Computed values

With HSE12s, we obtain for cubic ZrTaZn4 [F-43m] a volume of 16.0 Å³ per atom.